First-principles data

Task: estimate the optB86b-vdW result for a bilayer of WSSe (Se-W-S from the bottom) on MoSSe (S-Mo-Se from the bottom) midway between AbA BcB and AbA CaC stacking (site letters run upward, cations lowercase and anions uppercase, layers constrained to equal in-plane lattice constants) (remark: not checked against measurements; sensitive to the choice of valence shells).
Answer: total energy referenced to the AbA BcB-stacked structure 13.85 meV per unit cell and interlayer gap Δz between the interfacial atomic planes 3.347 Å

Q: What does HSE06 on r2SCAN geometries give for Te-substituted Si3Ge (P-4m2, 12.5% of the Ge sublattice, dopant concentration 1.5×10²¹ cm⁻³) (neutral dopants arranged periodically in an ordered alloy, fixed undoped r2SCAN cell, without spin-orbit interaction) (remark: this method missed its lab check; the Fermi level is uncertain; the sampled k-points may miss some valleys)?
A: The Fermi energy E_F above the valence-band maximum (VBM) is 1.352 eV.

Task: estimate the optB88-vdW//rev-vdW-DF2 result for the reaction Rh(C2H4)2(acac)* → Rh(C2H4)(acac)* + C2H4* on Rh(111) (acac: acetylacetonate) (remark: this method puts whole depositions too far uphill).
Answer: energy of reaction with all species adsorbed separately -0.09 eV

Q: What does ωB97M-V//ωB97X-D3(BJ) give for gaseous Ir(hfac)(C2H4)2 (name: bis(ethylene)(hexafluoroacetylacetonato)iridium)?
A: The Ir 5d component of the MO emptied upon vertical ionization is 84 %, the Ir 6s component of the MO emptied upon vertical ionization is 7 % and the RMS radius of the orbital vacated by vertical ionization is 1.3 Å.